{"compound": "Ba2SH2", "space_group": "I4/mmm", "method": "hybrid DFT (HSE06)", "average volume per atom [Å3/atom]": 22.7}
{"compound": "MgZrPd2", "space_group": "#65", "method": "DFT-PBEsol", "average volume per atom [Å3/atom]": 16.9}